Calculated properties

| Compound | Symmetry | Functional | Mean bond length between the N site and its 4 nearest neighbours [Å] |
|---|---|---|---|
| GaAl2NSb2 | Cm | PBEsol | 2.001 |